DFT results

1. GeBi2Te4, neutral Te vacancy (next to 3 Bi) in a sheet, 28-atom supercell: HSE06@PBE (remark: doubtful) CBM depth below vacuum 4.76 eV
2. hexagonal gallium monotelluride, 2D sheet, 2-layer: PBE+D3(BJ) CBM depth below vacuum 4.07 eV
3. (001) hafnium zirconate surface (#4), 10.5 Å thick layer: GGA-PBEsol CBM depth below vacuum 1.48 eV
4. Al2AsP (P3m1), (11-20) surface, 3.9 Å film: HSE06@PBE CBM depth below vacuum 3.42 eV
5. AlGaO3 (R3c), (11-20) surface, 7.3 Å film: HSE06@PBE CBM depth below vacuum 4.24 eV
6. AlB2P3 (P3m1), (11-20) surface, 3.4 Å film: r²SCAN CBM depth below vacuum 4.07 eV
7. (11-20) GeSi2C2Sn surface (#156), 3.5 Å thick layer: GGA-PBEsol CBM depth below vacuum 4.12 eV
8. GeO2 (C2221), (110) surface, 4.4 Å film: GGA-PBEsol CBM depth below vacuum 4.83 eV
9. (11-20) Hf2CoCuGe2 surface (#160), 4.1 Å thick layer: r²SCAN CBM depth below vacuum 3.84 eV
10. (11-20) ScInO3 surface (#161), 10.7 Å thick layer: LDA CBM depth below vacuum 4.48 eV
11. Mo2SSe3 (P21/m), sheet, 1 layer: optB86b-vdW (remark: doubtful) CBM depth below vacuum 3.87 eV
12. (0001) corundum-type indium sesquioxide surface (#167), 12.3 Å thick layer: PBE+D3(BJ) CBM depth below vacuum 4.82 eV; vs experimental value: In2O3 (Ia-3): electron affinity = 4.5 eV
13. alpha-cristobalite SiO2 (P41212), (100) surface, 5.0 Å film: GGA-PBEsol CBM depth below vacuum 2.87 eV; vs experimental value: SiO2 (amorphous): electron affinity = 0.9 eV (300 K, approximate)
14. (010) lanthanum yttriate surface (#11), 5.6 Å thick layer: LDA CBM depth below vacuum 1.61 eV
15. (11-20) Al2PSb surface (#156), 4.1 Å thick layer: GGA-PBEsol CBM depth below vacuum 3.87 eV
16. (11-20) MgZnO2 surface (#187), 5.2 Å thick layer: HSE06@PBE CBM depth below vacuum 3.21 eV